1. monoclinic hafnium oxide in P2_1/c, Li–Si complex (Li_i–Si_Hf), charge state -1: DFT (r2SCAN) Bader charge of Hf (one atom 3.1 Å from the defect's centre) 2.63 e, Bader charge of Hf (one atom 3.2 Å from the defect's centre) 2.63 e, Bader charge of Hf (mean over 2 atoms 3.3 Å from the defect's centre) 2.62 e, Bader charge of Hf (one atom 3.8 Å from the defect's centre) 2.62 e, Bader charge of O (one atom 3.9 Å from the defect's centre) -1.30 e, Bader charge of O (one atom 4.0 Å from the defect's centre) -1.29 e